Calculated properties

The reaction Zr(PMe3)* + 4 F* → Zr vacancy + ZrF4(PMe3)(g) at a top Zr atom (originally bonded to 6 F; already out on the surface, 6.4 Å from its lattice site) on fluorinated monoclinic ZrO2(-111), with 18.0 F per nm² (in a rebuilt form of the surface, 1.33 nm² cell) was studied in rev-vdW-DF2//r2SCAN+rVV10 (remark: not checked against measurements; a state may be metastable; the surface has many rebuilt forms, and lower ones may exist; the surface is metastable, as it has a lower form), where its ΔE_des of the etch product equals 2.63 eV.

Within r2SCAN+rVV10, the reaction GaBr2* + F* → Ga vacancy + GaFBr2(g) at a top Ga atom (originally bonded to 6 F) on GaF3(01-12) at its sixfold site (2.01 nm² cell) (remark: not checked against measurements; a state may be metastable) is found to have a ΔE_des of the etch product of 3.92 eV.

The reaction Al(C2H5)* + 2 F* → Al vacancy + AlF2(C2H5)(g) at a top Al atom (originally bonded to 6 F) on α-AlF3(01-12) at its sixfold site (1.92 nm² cell) was studied in RPBE//r2SCAN+rVV10 (remark: not checked against measurements), where its ΔE_des of the etch product equals 2.84 eV.

Within r2SCAN+rVV10, the reaction Mn(PF3)2* + 2 Cl* → Mn vacancy + MnCl2(PF3)2(g) at a top Mn atom (originally bonded to 5 Cl) on MnCl2 surface with (10-14) orientation (1.58 nm² slab cell) (remark: not checked against measurements; a state may be metastable) is found to have a ΔE_des of the etch product of 2.26 eV.

The reaction Sc(OCH3)* + 2 F* → Sc vacancy + ScF2(OCH3)(g) at a top Sc atom (originally bonded to 6 F) on six-coordinated surface site of ScF3(100) (1.62 nm² slab cell) was studied in RPBE//r2SCAN+rVV10 (remark: not checked against measurements; includes a rearrangement of the surface; the vacancy's form may be peculiar to r2SCAN+rVV10), where its ΔE_des of the etch product equals 4.06 eV.

The reaction Hf(hfac)3* + F* → Hf vacancy + HfF(hfac)3(g) at a top Hf atom (originally bonded to 6 F) on HfF4 surface with (-111) orientation (1.78 nm² slab cell) was studied in rev-vdW-DF2//r2SCAN+rVV10 (remark: not checked against measurements; a state may be metastable), where its ΔE_des of the etch product equals 1.97 eV.

Within ωB97M-V//r2SCAN+rVV10, the reaction La(C2H5)2* + Cl* → La vacancy + LaCl(C2H5)2(g) at a top La atom (originally bonded to 8 Cl) on LaCl3 surface with (10-10) orientation (1.96 nm² slab cell) (remark: not checked against measurements) is found to have a ΔE_des of the etch product of 4.98 eV.

Within RPBE//r2SCAN+rVV10, the reaction Zr(py)* + 4 F* → Zr vacancy + ZrF4(py)(g) (py = pyridine) at a top Zr atom (originally bonded to 6 F) on glassy ZrF4 (1.39 nm² slab cell) (remark: not checked against measurements; one site of one small amorphous model) is found to have a ΔE_des of the etch product of 1.11 eV.

Within r2SCAN+rVV10, the reaction Cu(OiPr)* → Cu vacancy + Cu(OiPr)(g) at a top Cu atom (originally bonded to 3 Cl) on CuCl surface with (110) orientation (1.60 nm² slab cell) (remark: not checked against measurements; the whole slab distorted, so it may not be the real surface) is found to have a ΔE_des of the etch product of 3.58 eV.